| compound | space group | case | functional | remark | result |
|---|---|---|---|---|---|
| (101) surface of α-cristobalite SiO$_2$ with 4.9 Q³ silanols/nm² | - | band of the O-C stretch of CH3 bonded to O (the 2nd highest in wavenumber of 3 such; one mode per cell) at the reacting site before the step O-Hf(OMe)3* + H2O → O-Hf(OH)(OMe)2* + MeOH (earlier: Hf(OMe)4 monomer binds at O-H and loses OMe as MeOH), 1.6 nm² cell | rev-vdW-DF2 | such values missed their lab check in r2SCAN+rVV10 | harmonic vibrational wavenumber ν̃ 1075 cm⁻¹ |
| ordered Mg$_{0.5}$Zn$_{0.5}$O | Pmc2$_1$, orthorhombic | substitutional platinum on the zinc site, an ordered alloy | DD-RSH-CAM | spin-orbit coupling matters here, and is left out; less sure for a partly filled d or f shell; the host's gap may be too wide | acceptor ionization energy (0/-1) 4.44 eV; E$_{CBM}$ - E(0/-1) 1.29 eV; E(-1/-2) - E$_{VBM}$ 5.13 eV; E$_{CBM}$ - E(-1/-2) 0.60 eV |
| beta-Ga$_2$O$_3$ | - | substitutional sulfur on the oxygen site, on the O site with 3 Ga neighbours at a mean 1.91 Å, net spin 0 μB at charge +4 and 1 μB at charge +3, in a metastable form at charge +4 | HSE06 | it has rearranged away from the named sites; the same atoms are lower as another defect; one charge is never the lowest (negative U) | E(+4/+3) - E$_{VBM}$ 1.81 eV; E$_{CBM}$ - E(+4/+3) 2.40 eV |
| wurtzite Al$_{0.67}$Sc$_{0.33}$N(0001) film sandwiched between two Pt(111) electrodes under short-circuit boundary conditions | - | 8 cation planes thick, ordered alloy with zigzag chains of the rarer cation, fcc Pt strained to fit the film, abrupt single-domain model, with Al in place of the metal of the electrode's first plane at its top interface, polarized away from the top interface, planes counted from the interface that the polarization points away from | r²SCAN+rVV10 | not checked against measurements; an electrode reconstructed | DOS at the Fermi level in cation layer 1 0.0064 per eV per cation; DOS at the Fermi level in cation layer 2 0.0024 per eV per cation; DOS at the Fermi level in cation layer 3 0.00023 per eV per cation; DOS at the Fermi level in cation layer 4 9e-05 per eV per cation; DOS at the Fermi level in cation layer 5 0.00043 per eV per cation; DOS at the Fermi level in cation layer 6 0.00087 per eV per cation |
| GaAs | - | complex of a gallium antisite on the arsenic site and substitutional nitrogen on the arsenic site, charge -1, spin 1/2, about C1 symmetry, nucleus: Ga with 3 As at 2.44 to 2.48 Å and 1 Ga at 2.50 Å, 2.5 Å from the atom with the most spin | PBEsol on HSE06 geometries | - | spin-up minus spin-down electron count in the atom's Voronoi cell 0.146 electrons |
| Mg-doped GaAlAs$_2$ (P-4m2, 6.25% of Al sites substituted, 6.8×10²⁰ cm⁻³) | - | ordered alloy, periodic array of neutral dopants, at the undoped r2SCAN lattice, no spin-orbit coupling | LAK on r²SCAN geometries | not checked against measurements | valence band maximum relative to the Fermi level 0.172 eV; height of the conduction-band minimum (CBM) above the Fermi energy 1.950 eV |
| a-InZnO (In:Zn = 1:2) | - | O atom (bonded to 1 In and 3 Zn; 2.65 Å from the defect) at an O vacancy (charge +2; the missing O was bonded to 1 In and 3 Zn; nearest metals Zn at 2.0 Å, Zn at 2.1 Å, Zn at 2.5 Å, In at 2.8 Å and In at 2.9 Å) | HSE06 on r²SCAN geometries | such values missed their lab check; a learned potential made the glass; includes a lasting rearrangement of the glass | C_Q (e²qQ/h) of ¹⁷O 4.21 MHz |
| O vacancy close to the GaN(0001)/HfO$_2$ interface | - | 1.5 Å into the amorphous HfO2 from interface 2, the N face, (000-1), of GaN against HfO2, at a site bonded to 3 Hf | HSE06 | one site in one model; this method missed its lab check | isotropic 177Hf hyperfine splitting constant of the atom bearing the most spin density, in the -1 charge state 75.8 MHz |
| zinc-blende Si$_{0.5}$Ge$_{0.5}$ | - | substitutional cobalt on the silicon site, an ordered alloy, charge -1, spin 1, about Cs symmetry, nucleus: Si with 4 Ge at 2.39 to 2.41 Å, 3.96 Å from the atom with the most spin | DD-PBE0 on HSE06 geometries | - | spin-up minus spin-down electron count in the atom's Voronoi cell 0.014 electrons |
| Ru | P63/mmc | randomly placed Zr atoms on Ru sites, 6.2 per 100 lattice sites | r²SCAN on PBEsol geometries | - | N(E$_F$) 0.80 states/(eV atom) |
| W$_2$N | I4$_1$/amd, tetragonal | substitutional palladium on the tungsten site | r2SCAN | not checked against measurements; the host's order may not be its lowest; the ideal crystal is unstable in this method | heat of solution of palladium (references: bulk Pd and bulk W) 0.38 eV |
| YSi | Cmcm, orthorhombic | complex of an oxygen interstitial defect and a silicon vacancy defect | PBEsol + defect scattering theory | not checked against measurements | orientationally averaged specific residual resistivity (dilute limit) 77.7 μΩ cm per at.% |